Within r²SCAN, substitutional zinc on the silicon site in alpha-quartz SiO2 (total magnetic moment 0 μB for q = 0 and 1 μB for q = -1) (remark: the spin is unsure; a lower electronic state was found; such energies were too low in their lab check) is found to have a photon energy of vertical emission on electron capture at charge 0, if radiative of 0.58 eV, a vertical defect-to-conduction-band transition energy, initial charge -1 of 6.26 eV, a vertical optical emission energy, defect to valence band, charge -1 before capture of 0.35 eV and a vertical optical ionization energy, hole to the valence band, initial charge state 0 of 6.03 eV.
the gas-phase dissociation SiCl2(PH3)⁺ → SiCl2 + PH3⁺ was studied in ωB97M-V//ωB97X-D3(BJ) (remark: not checked against measurements), where its dissociation energy D_0 equals 2.16 eV.